Calculated properties

CoAl3 (space group P63/mmc), +1.5% uniaxial strain along [0001] / PBEsol+DMFT / largest lasting moment of a d shell in the paramagnet 0.057 μB / largest instantaneous moment of a d shell 1.313 μB / mass enhancement of the quasiparticles 1.116